Calculated properties

cation-codoped polar orthorhombic ZrO₂ containing Si (3.12% of cation sites) and Ce (3.12% of cation sites), unstressed, a single quasi-random Zr₃₀SiCeO₆₄ supercell, uniform P reversal in which polar and spacer layers trade places | LDA (remark: not checked against measurements) | ΔEsw (switching barrier): 17.8 meV per formula unit | E_reversed − E_initial (dopants fixed in place): 2.3 meV per formula unit | ferroelectric polarization Ps along c, half of the total reversal 2P_s: 49.8 μC/cm²
polar orthorhombic ZrO₂ with Ce substituting for 12.5% of the cations, (001) film, -2% biaxial strain, one Zr₂₈Ce₄O₆₄ SQS, lowest-barrier unconstrained switching path found, 32 f.u. | LDA (remark: not checked against measurements) | ΔEsw (switching barrier): 8.2 meV per formula unit
wurtzite-phase ZnO in which selenium occupies 4.17% of the anion positions, stress-free Zn₄₈O₄₆Se₂ supercell, coherent polarization reversal via the layered hexagonal structure | PBEsol (remark: not checked against measurements) | ΔEsw (switching barrier): 153.0 meV per formula unit | E_reversed − E_initial (dopants fixed in place): 0.0 meV per formula unit | ferroelectric polarization Ps along c, half of the total reversal 2P_s: 83.6 μC/cm²
polar orthorhombic Hf₀.₅Zr₀.₅O₂ with Ce substituting for 12.5% of the cations, (001) film, 0% biaxial strain, one Hf₁₄Zr₁₄Ce₄O₆₄ SQS, lowest-barrier unconstrained switching path found, 32 f.u. | r²SCAN+rVV10 (remark: not checked against measurements) | ΔEsw (switching barrier): 38.4 meV per formula unit
cation-codoped polar orthorhombic HfO₂ containing Sr (3.12% of cation sites) and W (3.12% of cation sites), unstressed, one Hf₃₀SrWO₆₄ SQS, +P to −P along the lowest unconstrained path located, 32 f.u. switched | PBEsol (remark: not checked against measurements; its saddle is one of uniform reversal) | ΔEsw (switching barrier): 47.2 meV per formula unit
wurtzite Al₀.₇₅Sc₀.₂₅N:Zr with 6.25% cation-site substitution and 2.08% of cation sites vacant for charge compensation, (0001) film, -2% biaxial strain, Al₃₂Sc₁₂Zr₃N₄₈ SQS cell, homogeneous polarization switching via the h-BN-like structure | LDA (remark: not checked against measurements) | ΔEsw (switching barrier): 277.4 meV per formula unit | E_reversed − E_initial (dopants fixed in place): 9.5 meV per formula unit | ferroelectric polarization Ps along c, half of the total reversal 2P_s: 114.2 μC/cm²
polar orthorhombic ZrO₂ with Sn substituting for 6.25% of the cations, (111) film with εxx = εyy = 0% in the film plane, one Zr₃₀Sn₂O₆₄ SQS supercell, all polar units switched together via the tetragonal phase | PBEsol (remark: not checked against measurements) | ΔEsw (switching barrier): 37.6 meV per formula unit | E_reversed − E_initial (dopants fixed in place): 0.9 meV per formula unit | ferroelectric polarization Ps along c, half of the total reversal 2P_s: 52.5 μC/cm²